First-principles data

Compound & Space group & System & Functional & Remark & Result \\
\hline
AlGa3In2Sb6 & #115 & - & r2SCAN+D3(BJ) & - & calculated width of the largest electronic gap close to E_F 0.295 eV; calculated highest occupied to lowest unoccupied eigenvalue gap 0.295 eV \\
AuPd2Zr & #139 & - & HSE06 & - & average DOS within approximately ±0.4 eV of the Fermi level 0.271 states/eV per atom \\
Ga2Ca2Sr & #139 & - & r2SCAN+SOC & doubtful: it includes the strain energy of another functional's geometry & formation energy from the elements -0.34 eV atom⁻¹ \\
perovskite CrInO3 (100) & - & 5.4 Å film & HSE06 & not the ground state & specific surface energy 1.58 J/m^2 \\
Rb2Al2Se3S & P1 & - & HSE06 & - & calculated E_g 3.76 eV \\
Mg2Mn2Te3Se & Fmm2 & - & PBEsol+DMFT & not the ground state & largest long-lived d-shell local moment in the paramagnetic state 4.802 μ_B; largest instantaneous d-shell magnetic moment 4.822 μ_B \\
Hf2S3Te & #12 & 2D sheet, 3 layers & HSE06+D3 & - & E_vac − E_CBM 4.90 eV \\
PdSr2Ba3 (100) & #71 & 8.7 Å film & MS-PBEl & - & workfunction 2.34 eV \\
ZnRh2Mo (110) & #123 & 7.9 Å film & TM & doubtful: it includes the strain energy of another functional's geometry & specific surface energy 2.81 J/m^2 \\
Ni3Pt2Fe3Mn2 & #99 & - & r2SCAN & not the ground state & average volume per atom 12.9 A^3/atom \\
MgSc2N & P63/mmc & (10-10) surface, 5.5 Å film & PBEsol & - & workfunction 3.21 eV \\
RbKCdO2 & I4mm & - & SOGGA & - & calculated direct band gap 1.624 eV \\